Simulation summary

Compound & Space group & Case & Method & Work function Φ [eV] \\
\hline
AlB3As4 & R3m & (11-20) surface, 5.2 Å film & r2SCAN & 5.5 \\